DFT results

GW (G₀W₀@r2SCAN) run on ordered InP0.75Sb0.25 (P1), neutral Sb-on-P antisite (site 1 of 3), supercell of 32 atoms finished: computed largest energy gap near the Fermi level = 0.493 eV, computed highest occupied to lowest unoccupied eigenvalue gap = 0.493 eV
BLYP run on Mg2Zn3S4Se(100) surface (Imm2), thickness t = 7.8 Å (remark: doubtful: it includes the strain energy of another functional's geometry) finished: γ_surf = 0.41 J/m^2
PBEsol run on Pd5Ge(110) surface (C2/m), thickness t = 13.3 Å finished: DOS near EF (about ±0.2 eV) = 0.704 states/eV per atom
HISS run on CsInBr3 (P-1), (010) surface, 15.0 Å film finished: computed VBM–CBM gap = 4.12 eV